Li$_2$TaNbO$_6$ (R$\bar{3}$, #148) by DFT-r2SCAN (remark: doubtful: it includes the strain energy of another functional's geometry) => formation energy -2.82 eV/atom
MgAg2Al (Fm-3m) by r2SCAN+rVV10 (remark: doubtful: it includes the strain energy of another functional's geometry) => formation energy -0.16 eV/atom
Sr2CdWO6 (Imm2) by DFT-r2SCAN => formation energy -2.57 eV/atom
HfWS3Se (P3m1) by DFT (LDA) => formation energy -1.11 eV/atom
Lu$_4$PO$_4$Cl (C2/m, #12) by SevenNet-0 (machine-learned potential) => formation energy -3.03 eV/atom
cubic BaSi$_2$ (P4$_1$32, #213) by MACE-MPA-0 (machine-learned potential) => formation energy -0.35 eV/atom [experiment: BaSi2 (Pnma): formation enthalpy = -36.6 kcal/mol (298 K)]
LiAlS$_2$ (P3m1, #156) by WC => formation energy -1.15 eV/atom
TlAsO$_4$ (I$\bar{4}$, #82) by DFT-PBEsol => formation energy -0.98 eV/atom
ordered W$_{0.25}$Mo$_{0.75}$Te$_2$ (Pmm2, #25) by rev-vdW-DF2 => formation energy -0.21 eV/atom
HfGeO$_4$ (I4$_1$/a, #88) by TPSS (remark: doubtful: it includes the strain energy of another functional's geometry) => formation energy -2.64 eV/atom
InGa$_3$Al$_2$N$_6$ (P3m1, #156) by PET-OMAD-S (machine-learned potential) => formation energy -0.75 eV/atom
Ti$_4$S$_3$Se$_3$Te$_2$ (Pm, #6) by PBE+D3(BJ) => formation energy -1.00 eV/atom
MgGaP$_2$C$_2$ (Pmm2, #25) by PET-OMAD-S (machine-learned potential) => formation energy 0.20 eV/atom
β-Sn3N4 (P63/m) by PBE+D3 => formation energy 0.38 eV/atom
CaVAsO$_6$ (Cm, #8) by vdW-DF => formation energy -2.21 eV/atom
BaSrTi$_2$O$_6$ (P4/mmm, #123) by SevenNet-0 (machine-learned potential) => formation energy -3.15 eV/atom
Pb5C4Ge (P3m1) by r2SCAN+rVV10 => formation energy 1.24 eV/atom
ordered InP$_{0.25}$As$_{0.75}$ (Pmm2, #25) by DFT (LDA) => formation energy -0.21 eV/atom
PbGa$_2$O$_4$ (Ama2, #40) by PW91 (remark: doubtful: it includes the strain energy of another functional's geometry) => formation energy -1.62 eV/atom
monoclinic Nb$_6$C$_5$ by PBEsol+SOC (remark: doubtful: it includes the strain energy of another functional's geometry) => formation energy -0.71 eV/atom
InBGe (P6$_3$/mmc, #194) by DFT-PBEsol => formation energy 0.44 eV/atom
Sb$_2$BP$_2$As (Cm, #8) by DFT (LDA) => formation energy 0.21 eV/atom
ZnGeN2 (P3m1) by DFT-PBEsol => formation energy -0.11 eV/atom
CuAlOSe (R3m, #160) by SevenNet-0 (machine-learned potential) (remark: doubtful: it relaxed to a cell whose proportions differ from the given one's by over 8%) => formation energy -0.98 eV/atom
monoclinic NiP$_2$ by DFT (LDA) (remark: doubtful: it includes the strain energy of another functional's geometry) => formation energy -0.43 eV/atom [experiment: formation enthalpy = -129.3 kJ/mol (298 K, relative to white phosphorus)]
TiTaGe$_2$ (Pmm2, #25) by MS2 (remark: doubtful: it includes the strain energy of another functional's geometry) => formation energy -0.38 eV/atom
V$_2$SiN$_2$S$_2$ (P$\bar{6}$m2, #187) by DFT-PBEsol => formation energy -1.00 eV/atom
Mo$_2$Ru$_3$ (P$\bar{3}$m1, #164) by SCAN (remark: doubtful: it includes the strain energy of another functional's geometry) => formation energy 0.17 eV/atom
SiZr$_3$O$_8$ (Pmmm, #47) by MACE-MPA-0 (machine-learned potential) => formation energy -2.98 eV/atom
Rb2NaSbI6 (P4/mmm) by MACE-MPA-0 (machine-learned potential) => formation energy -1.10 eV/atom
Mn$_2$AlB (Pmn2$_1$, #31) by DFT-PBEsol => formation energy -0.11 eV/atom
Cd2HgS2Se (P3m1) by DFT (LDA) (remark: doubtful: it includes the strain energy of another functional's geometry) => formation energy -0.47 eV/atom